When a native C interstitial (C(i)) in C2NbTa2 in C2/c, No. 15 is calculated with r2SCAN meta-GGA, the binding energy of one added C atom is 1.41 eV, the volume that one added C atom takes up is 2.8 Å³ and the change of the cell's net moment with one C atom added is 0.00 μB.
We ran r2SCAN meta-GGA on interstitial C in Co13Ir2 in P-1 and found that its binding energy of one added C atom is -1.45 eV, its volume that one added C atom takes up is 3.7 Å³ and its change of the cell's net moment with one C atom added is -2.83 μB.
When a C interstitial (C(i)) in Cd5O6Zn in C2/m, No. 12 is calculated with r2SCAN meta-GGA (remark: may include the filling of a band, with the framework broken), the binding energy of one added C atom is -3.37 eV.
We ran r2SCAN meta-GGA on a C interstitial (C(i)) in GeInNi2 in P2_1/m, No. 11 and found that its binding energy of one added C atom is -2.23 eV, its volume that one added C atom takes up is 8.7 Å³ and its change of the cell's net moment with one C atom added is 0.00 μB.
We ran r2SCAN meta-GGA on a C interstitial (C(i)) in N4YZr3 in Pm-3m, No. 221 (remark: with one N atom pushed out of its site) and found that its binding energy of one added C atom is -3.08 eV and its volume that one added C atom takes up is 12.3 Å³.